| Formula | Functional | Remark | Result |
|---|---|---|---|
| single B atom on a pristine freestanding 1H-MoS2 monolayer | rev-vdW-DF2 on r2SCAN+rVV10 geometries | r2SCAN+rVV10 missed the one such barrier measured; the top may be in a higher spin state; only between two bound sites, not for getting free; the top is a crossing of two spin states, not a saddle; partly strain, at r2SCAN+rVV10's lattice constant | penetration barrier through the sheet from the landing site 0.72 eV |
| Pb single atom on defective free-standing 1H-MoTe2 monolayer with one missing Mo atom | HSE06+rVV10 on r2SCAN+rVV10 geometries | not checked against measurements; a trap on the path costs more to leave; leaving the opening costs more | penetration barrier through the sheet from the landing site 0.63 eV |
| one Sr atom on a free-standing octahedral (1T) PtS2 monolayer missing one S atom from its upper face | r2SCAN+rVV10 | not checked against measurements; assumes that the spin changes freely | penetration barrier from above, relative to the landing site 3.09 eV; through-sheet diffusion barrier from below, starting at the landing site 2.96 eV |
| one S atom on free-standing pristine monolayer 1H-WSe2 | r2SCAN+rVV10 | r2SCAN+rVV10 missed the one such barrier measured; bonds of the sheet break open; the guest pulls one of the sheet's atoms from its place; a trap on the path costs more to leave; the atom probably desorbs more easily than it passes | penetration barrier through the sheet from the landing site 4.03 eV |
| Y adatom on free-standing O-doped 1H-WS2 monolayer (one upper-face S replaced by O) | RPBE on r2SCAN+rVV10 geometries | not checked against measurements | penetration barrier from above, relative to the landing site 6.18 eV; through-sheet diffusion barrier from below, starting at the landing site 5.15 eV |
| Na adatom on freestanding 1H-MoS2 (monolayer, ε = 4% biaxial tension) with one S vacancy on each side, nearest to each other | RPBE on r2SCAN+rVV10 geometries | not checked against measurements; the highest hop lies on one face, not in the crossing | penetration barrier through the sheet from the landing site 3.35 eV |
| single Mg atom on freestanding 1H-WSe2 monolayer with two adjacent Se vacancies in the top Se layer | rev-vdW-DF2 on r2SCAN+rVV10 geometries | not checked against measurements; assumes that the spin changes freely | penetration barrier from above, relative to the landing site 3.43 eV; through-sheet diffusion barrier from below, starting at the landing site 2.47 eV |
| single Br atom + free-standing monolayer h-BN with a 6-atom, one-ring pore and 6 rim atoms each terminated by one H | rev-vdW-DF2 on r2SCAN+rVV10 geometries | r2SCAN+rVV10 missed the one such barrier measured; the atom probably desorbs more easily than it passes; partly strain, at r2SCAN+rVV10's lattice constant | penetration barrier through the sheet from the landing site 1.22 eV |
| one Br atom on free-standing graphene with a four-atom hole (one C and its three neighbours) | RPBE-D3(0) on r2SCAN+rVV10 geometries | r2SCAN+rVV10 missed the one such barrier measured; bonds of the sheet break open; partly strain, at r2SCAN+rVV10's lattice constant | penetration barrier through the sheet from the landing site 1.81 eV; energy of the membrane-crossing transition state relative to the separated atom and sheet 0.66 eV; through-sheet TS energy relative to ½ Br2 1.78 eV; ΔE_TS (permeation, pristine-sheet adatom reference) 1.46 eV |
| one Fe atom on free-standing monolayer 1H-WS2 with O in place of one S of the upper face | rev-vdW-DF2 on r2SCAN+rVV10 geometries | not checked against measurements; the path crosses beside the opening; assumes that the spin changes freely | penetration barrier from above, relative to the landing site 1.94 eV; through-sheet diffusion barrier from below, starting at the landing site 2.42 eV |
| one Cd atom on a substrate-free 1H-MoSe2 single layer with an isolated Se vacancy in the upper atomic plane of Se | r2SCAN+rVV10 | not checked against measurements | penetration barrier from above, relative to the landing site 4.89 eV; through-sheet diffusion barrier from below, starting at the landing site 4.13 eV |
| Hf adatom on free-standing O-doped 1H-MoSe2 monolayer (one upper-face Se replaced by O) | RPBE on r2SCAN+rVV10 geometries | not checked against measurements; from below, a trap on the path costs more to leave; the highest hop lies on one face, not in the crossing; leaving the opening costs more; this method shows no barrier at that structure | through-sheet diffusion barrier from below, starting at the landing site -0.05 eV |
| isolated Cs atom on defective free-standing ML InSe (one V_Se, upper face) | HSE06+rVV10 on r2SCAN+rVV10 geometries | not checked against measurements; may not be converged | penetration barrier from above, relative to the landing site 3.32 eV; through-sheet diffusion barrier from below, starting at the landing site 3.45 eV |
| one B atom on free-standing monolayer h-BN with a six-atom hole (one ring) whose 6 rim atoms each carry one H | rev-vdW-DF2 on r2SCAN+rVV10 geometries | r2SCAN+rVV10 missed the one such barrier measured; bonds of the sheet break open; a trap on the path costs more to leave; changing places with one of the sheet's atoms may be far easier; partly strain, at r2SCAN+rVV10's lattice constant | penetration barrier through the sheet from the landing site 0.96 eV |
| one F atom on free-standing monolayer 1H-MoS2 with one S vacancy in the upper face | rev-vdW-DF2 on r2SCAN+rVV10 geometries | r2SCAN+rVV10 missed the one such barrier measured; bonds of the sheet break open; the atom probably desorbs more easily than it passes; partly strain, at r2SCAN+rVV10's lattice constant | barrier to pass through the sheet from where it lands, from above 5.70 eV; E_b (from below, from the landing site) 3.39 eV |
| single Re atom on suspended h-BN monolayer with a tetravacancy centred on one N whose 6 edge atoms are each terminated by one H | rev-vdW-DF2 on r2SCAN+rVV10 geometries | not checked against measurements; a trap on the path costs more to leave; assumes that the spin changes freely | penetration barrier through the sheet from the landing site 1.19 eV |